{"compound": "Ge vacancy near the interface of HfO2/SiO2 on Si0.75Ge0.25(001) strained in-plane to Si", "system": "interface 4, lower (001) surface of Si0.75Ge0.25 adjoining SiO2: site 4.5 Å within Si0.75Ge0.25, bonded to 1 Ge + 3 Si", "method": "hybrid DFT (HSE06)", "remark": "one site in one model; one charge is only metastable; a nearby site is lower; a lower state of another sort isn't counted; not converged with the cell's size; this method missed its lab check", "vertical level above valence band of Si0.75Ge0.25 (charge +2 to +1) [eV]": -0.09, "relaxation energy after the vertical transition (charge +2 to +1) [eV]": 0.23, "mass-weighted displacement ΔQ between the charge states (+2/+1) [amu^½ Å]": 2.6}
{"compound": "MgZnO2, Pmc2₁ phase, with 12.5% of Mg replaced by In (2.6 × 10^21 cm^-3)", "system": "ordered alloy phase, periodic dopants in the neutral charge state, undoped r2SCAN lattice vectors, spin-orbit effects omitted", "method": "DFT (r2SCAN)", "remark": "not checked against measurements", "spectral weight kept by the unfolded band (at the Fermi surface) [%]": 69, "share of the band on In (at the Fermi surface) [%]": 26, "share of the band on the replaced atom before doping (at the Fermi surface) [%]": 1.0}
{"compound": "4H-SiC", "space_group": "P63mc, #186", "system": "pair made of a vanadium-on-silicon substitution and a magnesium-on-silicon substitution, 4H polytype, charge -2, spin 1/2, on the quasi-cubic site of Si and the quasi-cubic site of Si, about C1 symmetry, nucleus: Si with 4 C at 1.81 to 1.91 Å, 3.1 Å from the atom with the most spin", "method": "DD-PBE0 on HSE06 geometries", "remark": "the isotropic part lacks core polarization", "isotropic ²⁹Si hyperfine coupling a [MHz]": -27.5, "axial ²⁹Si hyperfine coupling b (A∥ = a + 2b) [MHz]": -1.37}
{"compound": "AlN", "system": "Re(Al), charge +3, spin 1/2, about Cs symmetry, nucleus: Al with 4 N at 1.85 to 2.01 Å, 3.22 Å from the atom with the most spin, mean of 2 alike", "method": "r2SCAN on HSE06 geometries", "quadrupole coupling eQVzz/h of ²⁷Al [MHz]": 11.5, "net spin on the atom (in its Voronoi cell) [electrons]": 0.005}
{"compound": "CF2CCHC(CF2)OH* → CF2CCHC(CF2)O* + H*, Al/Cu-terminated θ-CuAl2(101)", "method": "rev-vdW-DF2", "remark": "this method missed its lab check", "activation barrier from the adsorbed reactant [eV]": 0.54, "energy of the transition state relative to the gas-phase reactant [eV]": -1.76}
{"compound": "bare Ge(100), with buckled dimers (p(2×2))", "system": "Si atom (in I2Si; bonded to 2 I, and to Ge of the surface) of reacted SiI4 (split into I2Si (on Ge) and 2 × I (on Ge)), coverage 0.78 per nm²", "method": "r2SCAN on r2SCAN+rVV10 geometries", "remark": "other products may be lower", "Bader charge of Si (ground state) [e]": 0.58, "Bader charge of Si (with the core hole, counting its charge) [e]": 0.17, "adsorbate's gain of Bader electrons with the core hole (which overstates the charge transfer)": 0.72}
{"compound": "wurtzite-structure ZnO with 50% of its cation sites occupied by Ca", "system": "σ = 0, single SQS configuration, Zn24Ca24O48", "method": "DFT (PBEsol)", "remark": "not checked against measurements", "longitudinal sound speed along c at open circuit [km/s]": 5.69}
{"compound": "reaction MoH2Cp2* + H* → MoHCp2* + H2* on Si-terminated tetragonal MoSi2(112) precovered with 7.3 H per nm²", "system": "in-plane cell area 1.65 nm²", "method": "rev-vdW-DF2", "Mo-H distance in the transition state (breaking bond) [Å]": 2.11, "H-H distance in the transition state (forming bond) [Å]": 0.89, "magnitude of the transition state's imaginary frequency (rigid slab) [cm-1]": 182, "net Bader charge on the adsorbate in the transition state [e]": 0.21, "zero-point correction to the forward barrier [eV]": -0.05}